Simulation summary

r²SCAN+rVV10 gives a native S interstitial in Cd2 S1 Se2 Zn1 in Cmc21 a S binding energy (one added atom) of -1.33 eV, an effective volume of one added sulfur atom of 21.7 Å³ and a total magnetic moment of the cell with one extra S atom relative to the pristine cell of 0.00 μB.
r2SCAN meta-GGA predicts that interstitial S in Pd5Ge2 in C2/c has a S binding energy (one added atom) of -0.53 eV, an effective volume of one added sulfur atom of 19.9 Å³ and a total magnetic moment of the cell with one extra S atom relative to the pristine cell of 0.00 μB.
r2SCAN meta-GGA predicts that S in an interstitial position in B2 Ru5 Ta3 in P4/mbm has a S binding energy (one added atom) of -3.04 eV, an effective volume of one added sulfur atom of 17.1 Å³ and a total magnetic moment of the cell with one extra S atom relative to the pristine cell of 0.00 μB.
r2SCAN meta-GGA predicts that S in an interstitial position in Co1 Mn3 Si4 in R3 (remark: with one Si atom pushed out of its site, with the framework broken) has a S binding energy (one added atom) of -2.91 eV.
r2SCAN meta-GGA predicts that S in an interstitial position in Al1 C1 Ta3 in Cmcm has a S binding energy (one added atom) of -2.75 eV, an effective volume of one added sulfur atom of 18.8 Å³ and a total magnetic moment of the cell with one extra S atom relative to the pristine cell of 0.00 μB.
r²SCAN+rVV10 predicts that S in an interstitial position in Ag1 Cu2 Sb1 Te4 in I-42m (remark: with the framework broken) has a S binding energy (one added atom) of -0.99 eV.
r2SCAN meta-GGA predicts that S in an interstitial position in pyrite-type platinum pernitride has a S binding energy (one added atom) of -8.20 eV, an effective volume of one added sulfur atom of 22.7 Å³ and a total magnetic moment of the cell with one extra S atom relative to the pristine cell of 0.00 μB.
r2SCAN meta-GGA predicts that S in an interstitial position in monoclinic tridymite (silicon dioxide) in Cc (remark: with the framework broken) has a S binding energy (one added atom) of -2.74 eV.
r2SCAN meta-GGA gives interstitial S in Ca2Ga3 in Fdd2 (remark: sensitive to the k-mesh, with the framework broken) a S binding energy (one added atom) of 1.36 eV.
r2SCAN meta-GGA gives interstitial S in ZnIn2GeN4 in I-42m (remark: with the framework broken) a S binding energy (one added atom) of -3.05 eV.
r2SCAN meta-GGA gives S in an interstitial position in Al1 C2 Zr4 in Cmcm a S binding energy (one added atom) of 0.25 eV, an effective volume of one added sulfur atom of 13.6 Å³ and a total magnetic moment of the cell with one extra S atom relative to the pristine cell of 0.00 μB.
r2SCAN meta-GGA predicts that S in an interstitial position in Gd2 O4 Sr1 in Pnma (remark: with one O atom pushed out of its site) has a S binding energy (one added atom) of -2.41 eV and an effective volume of one added sulfur atom of 29.3 Å³.
r2SCAN meta-GGA gives S in an interstitial position in Hf4 N3 in R3m a S binding energy (one added atom) of 1.63 eV, an effective volume of one added sulfur atom of 12.8 Å³ and a total magnetic moment of the cell with one extra S atom relative to the pristine cell of -7.11 μB.
r2SCAN meta-GGA predicts that S in an interstitial position in high-temperature barium metasilicate has a S binding energy (one added atom) of -2.13 eV, an effective volume of one added sulfur atom of 28.4 Å³ and a total magnetic moment of the cell with one extra S atom relative to the pristine cell of 0.00 μB.